Computed values

rVV10 gives PdNb2Te6 (C2/m) a mean density of states in a window of roughly ±0.2 eV centred on E_F of 0.315 states/eV per atom. MS-B86bl predicts that a sheet of Pd2S3 (#59) (1L nanosheet) (remark: doubtful: it includes the strain energy of another functional's geometry) has a formation energy of -0.26 eV atom⁻¹. rMS-RPBEl predicts that RuMgAs (10-10) (#189) (5.8 Å thin film) has a WF of 4.03 eV. r2SCAN+rVV10 predicts that a neutral Ni vacancy defect (Vac_Ni) in ordered Hf0.5Zr0.5Ni2 (#216) (vs. pure elements, 24 atoms/cell) has a formation energy of 2.73 eV. vdW-DF3-opt2 gives TaWMo2C4 (P3m1) (remark: doubtful: it includes the strain energy of another functional's geometry) a formation energy of -0.25 eV atom⁻¹. r2SCAN+rVV10 gives a Mn dopant on a Ni site (Mn_Ni) in NiMgO2 (#47) (1-in-8 replacement) a calculated maximum bandgap in the neighbourhood of the Fermi energy of 1.434 eV and a calculated highest occupied to lowest unoccupied eigenvalue gap of 1.434 eV. WC gives a B dopant on a C site (B_C) (site 2 of 4) in NaTCM (#2) (B doping level: 3.12%) a net spin magnetisation per cell of 1 Bohr magnetons and a maximum local spin moment of 0.386 Bohr magnetons. rVV10 gives a sheet of ordered HfS0.5Se1.5 (#11) (1L nanosheet) a CBM depth below vacuum of 5.06 eV.